DFT-PBEsol predicts that RbCuTe in P6̄m2 (on the lattice of KCuTe) has a computed E_g^dir of 0.867 eV.